Calculated properties

crystal, symmetry, case, functional, remark, minimum direct band gap E_g (G0W0 on r2SCAN) [eV], G₀W₀/r²SCAN gap difference E_g(direct) − E_g(fundamental) [eV], expt.
KNaGeO3, Pna2_1, start: r²SCAN, G₀W₀@r2SCAN, -, 6.33, 0.00, -
ScB3O6, C2, start: r²SCAN, G₀W₀@r2SCAN, -, 8.45, 0.29, -
MgZn2Te3, Cc, start: r²SCAN, G₀W₀@r2SCAN, -, 2.93, 0.00, -
SrZn(CO3)2, R-3, start: r²SCAN, G₀W₀@r2SCAN, -, 8.30, 0.80, -
Sr2PdO3, Immm, start: r²SCAN, G₀W₀@r2SCAN, -, 2.55, 0.39, -
As2TeSe2, C2/m, start: r²SCAN, G₀W₀@r2SCAN, -, 1.33, 0.17, -
Al2BiSb, I-42d, start: r²SCAN, G₀W₀@r2SCAN, -, 1.70, 0.02, -
HoAgSeS, P3m1, start: r²SCAN, G₀W₀@r2SCAN, 4f levels left out, 3.14, 0.00, -
BiAsTe3, P2_1/m, start: r²SCAN, G₀W₀@r2SCAN, -, 1.06, 0.20, -
MgBeSn2As4, I-4, start: r²SCAN, G₀W₀@r2SCAN, -, 1.41, 0.00, -
CdBeTe2, Pna2_1, start: r²SCAN, G₀W₀@r2SCAN, -, 3.12, 0.00, -
sinoite (Si2ON2), -, start: r²SCAN, G₀W₀@r2SCAN, -, 7.60, 0.00, -
MgO, -, start: r²SCAN, G₀W₀@r2SCAN, -, 8.12, 0.00, band gap = 7.6 eV
okayamalite (Ca2SiB2O7), -, start: r²SCAN, G₀W₀@r2SCAN, -, 9.24, 0.16, -
SmOF, R-3m, -, G₀W₀@r2SCAN, 4f levels left out, 7.20, 0.00, -
tetradymite-type Bi2Te2Se, R-3m, start: r²SCAN, G₀W₀@r2SCAN, -, 0.76, 0.00, band gap = 0.3 eV (n-type)